Computed values

PET-MAD-S 1.6 (machine-learned potential) gives Mo2ZrN3 (space group P-6m2, #187) a modulus of rigidity (Hill average) of 140.9 GPa, a Hill Young's modulus EH of 357.6 GPa and an energy relative to the ordered P-3m1 structure of 3.101 meV per atom.